Computed values

G0W0 from r²SCAN run on TiP2O6 (space group R-3), gap: G0W0, wavelength: 589, thickness: 500 finished: calculated band gap by G0W0 to which the spectrum is moved = 4.70 eV
G0W0 from r²SCAN run on Ca3As4 (space group Fdd2), gap: G0W0, wavelength: 589, thickness: 500 finished: calculated band gap by G0W0 to which the spectrum is moved = 1.22 eV
G0W0 from r²SCAN run on Na2SrSe2 (sodium strontium selenide) (space group P-3m1), gap: G0W0, wavelength: 589, thickness: 500 finished: calculated band gap by G0W0 to which the spectrum is moved = 4.30 eV